formula; symmetry; system; theory; remark; work function minus that of the bare surface [eV]
cubic copper; Fm-3m, no. 225; Mo impurity on the (100) surface, substitutional Mo on a mid-terrace top-layer Cu site of unreconstructed vicinal (9 -1 1), 11.4 Å wide terraces, one Mo every 7.6 Å along the [011] step direction; DFT-PBEsol; converged only to about 0.04 eV; 0.06
hexagonal ruthenium metal; P63/mmc, no. 194; atomic chlorine adsorbed on the (0001) surface, Cl at a mid-terrace fcc site, coordinated to 3 terrace Ru atoms, one Cl every 8.1 Å along the step direction, B-type step (close-packed, triangular microfacet), unreconstructed stepped (01-19) surface with alternating A/B steps and terraces averaging 10.5 Å wide; DFT-PBEsol; converged only to about 0.04 eV; -0.08